## Ba$_2$Mo$_2$O$_5$F$_8$ (P1)
DFT (r2SCAN) results
volumetric mass density: 4.69 g/cm3
cohesive energy of the solid: 5.05 eV atom⁻¹